DFT results

Task: estimate the r2SCAN+rVV10 result for a surface Si atom (bonded to H, Si and 4 Ti; level with the adsorbate-free surface's top heavy atom) beside reacted H2Se (split into HSe (on Si and Ti) and H (on Si and Ti)) on clean C54 TiSi2(001) surface (adsorbate coverage of 0.64 per nm²) (remark: the thin slab distorts; the surface is metastable, as it has a lower form; other products may be lower).
Answer: Si-H bond distance 1.62 Å, silicon–silicon bond length 2.55 Å, shortest Si–Ti bond length 2.58 Å and maximum Si–Ti bond length 3.03 Å

Task: estimate the r2SCAN+rVV10 result for a Si atom (bonded to 2 H and 2 N, and to N of the surface) of intact adsorbed SiH2(NHtBu)2 on clean β-Si3N4(0001) slab (adsorbate coverage of 0.67 per nm²) (remark: the surface is metastable, as it has a lower form; partly dissociated, with a bond stretched by over 18%; at best metastable, as a reacted form is lower).
Answer: Si-H bond distance 1.47 Å, shortest Si–N bond length 1.93 Å, maximum Si–N bond length 2.17 Å, bond length between adsorbate Si and surface N 1.75 Å and vertical position with respect to the top non-H surface atom prior to adsorption 1.3 Å